Simulation summary

ordered Zr$_{0.8}$Ti$_{0.2}$Ru in P4/mmm, tetragonal; r2SCAN meta-GGA; interband part of Im ε(ω) at a photon energy of 3 eV 25; interband part of Im ε(ω) at a photon energy of 5 eV 15